r²SCAN+rVV10 run on MnFe4Ni5 [P4/m], (101) surface, 8.9 Å film finished: vacuum work function = 4.12 eV
r²SCAN run on VIr2Zn(1 1 0) surface [#123], d_slab = 9.9 Å finished: average distance from each atom to its closest neighbor = 2.537 Å, height difference between the highest and lowest nuclei in the film = 8.373 Å, shortest interatomic distance = 2.430 Å
r²SCAN+rVV10 run on NbFeIrAl(1 1 0) surface [#216], d_slab = 6.4 Å finished: electronic density of states near the Fermi level (within about 0.2 eV) = 0.629 states/eV per atom, spin polarisation of the electronic states near the Fermi level = -13.60 %, highest spin moment of any atom = 2.674 μ_B
HSE06 run on Ca5Cu2In [Fmmm], Mg substituting for In, 1 in 4 finished: electronic density of states near the Fermi level (within about 0.4 eV) = 0.532 states/eV per atom